Computed values

substitutional F at the O site in a-InGaZnO with In:Ga:Zn = 3:1:1 (first shell of the O site before the defect is introduced: Zn at 1.91 Å, In at 2.02 and 2.03 Å) was studied in DFT-HSE06 (remark: a learned potential made the glass; not checked against measurements; one site in one model), where its Fermi level, counted upwards from the conduction band minimum, at which the ion takes two electrons and parts into a neutral O vacancy and a distant ion (charge +1) equals 0.33 eV.
Within PBEsol ΔSCF on HSE06 geometries, an O atom (bonded to 1 H at 0.98 Å and 2 Hf at 2.04 to 2.17 Å; bonded to the added H; 0.7 Å into the monoclinic HfO2 from the interface) at interstitial H (charge +1; 0.2 Å into the monoclinic HfO2 from the interface) in a stack of amorphous SiO2 with a monoclinic HfO2(001) overlayer (remark: atoms' shifts narrowly missed their lab check; one small model of the interface) is found to have an EB(O 1s) − mean EB(O 1s, interior of defect-free monoclinic HfO2) of 1.68 eV, an initial-state part of the O 1s XPS chemical shift, measured from the mean line position within the monoclinic HfO2 with the defect absent of 0.88 eV and a final-state relaxation contribution to the O 1s BE shift relative to the average for atoms inside pristine monoclinic HfO2 of 0.80 eV.
Within r2SCAN molecular dynamics, the recoil ejection of H from the surface of initially clean Ge(100)-p(2×2) (asymmetric dimers) with 0.8 HF/nm² added (H atom 0.14 Å below the topmost atom, with 1 H-Ge bond to the surface, recoil along the outward surface normal, 1.28 nm² cell, 0 K) (remark: this method missed its lab check on differences between elements' cohesive energies) is found to have a threshold recoil energy of 3.18 eV and a recoil threshold energy normalised by the frozen-atom removal energy of 1.02.
One Ne atom in glassy GeS2 (at one cell's bottleneck, in a ring of 9 Ge and 8 S atoms, centred 2.4 Å from the nearest atom of the undisturbed glass, closest contact Ne to S 2.84 Å, at the transition state) was studied in r2SCAN+rVV10 (remark: a learned potential made the glass; the top is approximate, as no saddle converged), where its Bader charge on Ne equals -0.04 e, its largest shift in position of a host atom equals 0.47 angstrom and its distortion energy of the glass matrix equals 0.17 eV.
Hf at the Cu(111)/α-quartz SiO2(0001) coincidence interface with O-terminated SiO2 (substituting at the most open Cu lattice site, areal density one solute per 0.66 nm², 4:1 cell matching, rotation angle 0°, SiO2 in-plane strains of 2.8% and 2.8%) was studied in DFT-r2SCAN (remark: not checked against measurements; an idealized interface, with no sites tried inside the SiO2; may depend strongly on the coverage; the solute relaxes over 1 Å off that site), where its energy of the segregated solute minus that of the solute on a substitutional site in bulk Cu equals -4.29 eV.
Within DFT-r2SCAN, Mn substituting for Al at the coincidence interface of Al-terminated θ-CuAl2(001) with Ti(0001) (1.08 nm² of interface per solute atom, supercell with 3:15 surface cells, rotation angle 15°, in-plane strains in Ti of 0.1% and -3.6%) (remark: not checked against measurements; an idealized interface, with no sites tried inside the Ti; the partner has distorted; the host has moments that may be an artifact; the interface was relaxed in a higher electronic state; the conductor would break within itself first; the fracture surfaces are metastable) is found to have a ΔEFS of a substitutional solute, bulk CuAl2 site to CuAl2 fracture surface (negative if bound) of -0.04 eV.
CH3CH2O adsorbed on Rh(111) precovered with 2.5 Me-amd per nm² (1.57 nm² cell, Me-amd: N,N'-dimethylacetamidinate) was studied in optB88-vdW//rev-vdW-DF2 (remark: the same calculation in rev-vdW-DF2 missed its lab check on clean surfaces; the clean surface's cell may differ in width), where its adsorption energy relative to that on the clean surface (positive = destabilized) equals -0.01 eV.
Within PBE0-D3(BJ)/SMD//B3LYP-D4, the aqueous reaction H2O2 + Zn(OH)(TeH)(H2O)2 → H2O + Zn(OH)(OTeH)(H2O)2 (undissociated molecules at 1 mol/L in pure water, no explicit solvent) (remark: checked against only a few measurements) is found to have a Gibbs free energy of reaction at 25 °C of -176.0 kJ/mol.
Al(CH3)2Cl adsorbed on Al-terminated γ-TiAl(110) precovered with 8.8 CH3 per nm² (slab cell with a surface area of 1.37 nm²) was studied in r2SCAN+rVV10//rev-vdW-DF2 (remark: the same calculation in rev-vdW-DF2 missed its lab check on clean surfaces; the surface itself rearranges; the layer rearranges into a lower form than its reference; an adsorbed state may be short-lived; the layer has a lower arrangement that the search missed; the search may have missed a lower arrangement of the layer; may include a further rebuilding of the surface; the layer is metastable; the slab's lower magnetic state isn't used; it binds differently on the clean surface), where its adsorption energy relative to that on the clean surface (positive = destabilized) equals 0.94 eV.
Within DFT-HSE06, Al on Si's site next to interstitial H in alpha-quartz SiO2 (space group P3221) (net spin 1 μB at charge -1 and 0 μB at charge -2) (remark: one charge is never the lowest (negative U); the pair isn't bound at some charges; such values missed their lab check) is found to have a structural relaxation energy of the q = -1 state from the atomic positions of the q = -2 state of 2.49 eV and a structural relaxation energy of the q = -2 state from the atomic positions of the q = -1 state of 2.58 eV.
Within transition-state theory on HSE06-D3(BJ)//r2SCAN+rVV10 with a ωB97M-V cluster correction, the reaction Si-H* + FeCp2 → Si-Fe(C5H5)* + CpH (ligand exchange on a hydrogen-ended surface) on H-passivated Si(100)-(2×1), each dimer atom bonded to one H (in-plane supercell area 1.18 nm²) (remark: not checked against measurements; a spin crossing wasn't calculated; the products lie above the transition state) is found to have a log10 of the rate constant in s⁻¹ from the adsorbed state at 100 °C of -18.2, a log10 of the rate constant in s⁻¹ from the adsorbed state at 200 °C of -11.5, a log10 of the rate constant in s⁻¹ from the adsorbed state at 300 °C of -7.2 and a log10 of the rate constant in s⁻¹ from the adsorbed state at 400 °C of -4.1.
Within DFT-HSE06, P on C's site with added H near the SiO2/4H-SiC(11-20) interface (2.1 Å into the 4H-SiC from interface 1) (remark: one site in one model; its depth differs with its charge; this method missed its lab check) is found to have an isotropic C-13 hyperfine coupling of the atom with the most spin at charge state +1 of 62.8 MHz.
N on O's site next to a vacancy of Al in theta-Al2O3 (space group C2/m) (charge -1, spin 1/2, on the Al site with 4 O at a mean 1.77 Å and the O site with 3 Al at a mean 1.79 Å, about C1 symmetry, nucleus: Al with 5 O at 1.82 to 1.97 Å and 1 N at 2.02 Å, part of the defect, 2.02 Å from the atom with the most spin) was studied in DD-PBE0 on HSE06 geometries (remark: this charge is never the stable one), where its Voronoi atomic spin population ρ equals 0.000 electrons.
Mn grain-boundary diffusion in the Σ = 11 (113)[1-10] symmetric tilt GB of FCC Ir was studied in DFT-PBEsol (remark: the same calculation in r2SCAN missed its lab check), where its segregation energy, E_seg, with respect to the most stable bulk site in Ir (negative for attraction) equals -0.05 eV.
Within DFT-r2SCAN, an interstitial Ir atom in hydrogenated amorphous carbon (a-C:H) containing 36 at.% H (charge state q = 0, arithmetic mean over cells) (remark: not checked against measurements; the glass is a bond-switching model; charge or spin leaves the guest in some cells; a saddle is unconfirmed; a lower path may be missing) is found to have an Em for migration 10 Å away from the lowest-energy site of 3.40 eV.
polar orthorhombic (Pca21) HfO2 with Mg on 3.12% of the cation sites, compensating vacancies on 1.56% of the O sites and uncompensated vacancies on 1.56% of the O sites (stress-free, one quasi-random Hf31MgO62 cell, single domain, axis 1 the long one and 3 along the polarization as counted from fluorite) was studied in DFT-PBEsol (remark: not checked against measurements), where its elastic constant C11 equals 370 GPa, its elastic constant C22 equals 377 GPa, its elastic constant C33 equals 375 GPa, its elastic constant C23 equals 127 GPa, its elastic constant C13 equals 115 GPa and its elastic constant C12 equals 146 GPa.
Within HSE06 on r2SCAN geometries, a Zn atom (bonded to 4 O; to 5 O without the defect; 2.46 Å from the defect) at an O vacancy holding one H (charge +1; as H on metal; the missing O was bonded to 2 Ga and 2 Zn; nearest metals Ga at 1.8 Å, Ga at 1.9 Å, Zn at 2.5 Å, Zn at 2.7 Å and Zn at 3.3 Å) in amorphous 1:1:4 indium-gallium-zinc oxide (remark: such values missed their lab check; a learned potential made the glass; includes a lasting rearrangement of the glass) is found to have a C_Q (e²qQ/h) of ⁶⁷Zn of -13.5 MHz.
Within DFT-r2SCAN, an O atom (bonded to 2 In and 2 Zn; 2.86 Å from the defect) at an O vacancy holding one H (charge +1; as H on metal; the missing O was bonded to 2 In and 2 Zn; nearest metals Zn at 1.9 Å, In at 2.2 Å, In at 2.4 Å, Zn at 2.7 Å and Zn at 3.6 Å) in amorphous In-Zn-O with In:Zn = 1:5 (remark: not checked against measurements; a learned potential made the glass; without the cell's charged background, about 0.2 eV higher per unit of positive charge; with the core hole its sign may differ) is found to have an initial-state O 1s core-level shift (CLS) from the mean O binding energy in the defect-free film of 0.66 eV and an initial-state O 1s core-level shift (CLS) from the same atom's binding energy in the pristine structure of 0.00 eV.
the DEA fragmentation e⁻ + Ru(allyl)Cl(CO) → allyl⁻ + RuCl(CO) in the gas phase was studied in CCSD(T)//ωB97X-D3(BJ) (remark: not checked against measurements; some of this molecule's thresholds have a large triples correction; a ground state's spin is unsure), where its thermodynamic energy threshold E_thr at 0 K equals 3.02 eV.
Within PBEsol on HSE06 geometries, tungsten replacing hafnium in HfZrO4 (space group Pc) (polar orthorhombic phase, Hf and Zr in alternate (001) planes, charge -2, spin 1, about C1 symmetry, nucleus: Hf with 7 O at 2.06 to 2.24 Å, 3.29 Å from the atom with the most spin) (remark: hardly checked against measurements for such a metal; this charge is never the stable one; the isotropic part lacks core polarization) is found to have a ¹⁷⁷Hf isotropic hyperfine parameter a_iso of 4.43 MHz and a dipolar ¹⁷⁷Hf hyperfine coupling constant T (A∥ = a_iso + 2T) of 0.46 MHz.
An O atom (bonded to 1 Ga and 3 Zn; 3.26 Å from the defect) at an O vacancy (charge 0; the missing O was bonded to 2 Ga and 2 Zn; nearest metals Ga at 1.3 Å, Zn at 1.8 Å, Zn at 2.0 Å, Ga at 2.4 Å and Ga at 3.2 Å) in amorphous 1:2:1 indium-gallium-zinc oxide was studied in DFT-r2SCAN (remark: not checked against measurements; a learned potential made the glass; includes a lasting rearrangement of the glass; with the core hole its sign may differ), where its initial-state O 1s core-level shift (CLS) from the mean O binding energy in the defect-free film equals 0.37 eV and its initial-state O 1s core-level shift (CLS) from the same atom's binding energy in the pristine structure equals -0.08 eV.
Within optB88-vdW//rev-vdW-DF2, the reaction MoCp(NO)* → Mo(Cp)* + NO* on Mo(111) (remark: this method puts whole depositions too far uphill) is found to have a ΔE of reaction with adsorbates at infinite separation of -0.70 eV.
Migration of the fluorine interstitial in hexagonal Ti2AlN (space group P6_3/mmc) (highest-D direction, (001) in-plane, exposed to HF and H2 each at 1 bar, Henrian behavior and no compound precipitation assumed) was studied in r2SCAN+rVV10 + harmonic transition-state theory on rescaled r2SCAN geometries and vibrations (remark: not checked against measurements; one saddle of the network is mostly a move of host atoms, with an assumed prefactor), where its common logarithm of the permeability coefficient in atoms per metre per second at 100 °C equals 1.5, its common logarithm of the permeability coefficient in atoms per metre per second at 400 °C equals 8.8 and its common logarithm of the permeability coefficient in atoms per metre per second at 800 °C equals 12.3.
Within rev-vdW-DF2, SiH3CH3 adsorbed on Si-terminated Mo3Si(110) precovered with 17.7 F per nm² (1.35 nm² cell) (remark: this method missed its lab check on clean surfaces; the surface itself rearranges) is found to have a ΔE_ads (negative for stable adsorption) of -0.25 eV.